DFT results

crystal & symmetry & method & p-type DOS effective mass m$_{d}$* at the G₀W₀ level [m_e] \\
\hline
CaClO$_{2}$Sb & Cmcm & G0W0@r2SCAN, with spin-orbit coupling where it matters, at 300 K & 8.64 \\